Calculated properties

Compound & Case & Functional & Remark & Mixing energy relative to isostructural ZrSnS2Se2 and ZrSnS2Te2 sheets [meV/atom] \\
\hline
S2SeSnTeZr & two-dimensional (2D) nanosheet & DFT (r2SCAN) & doubtful: it includes the strain energy of another functional's geometry & 4.284 \\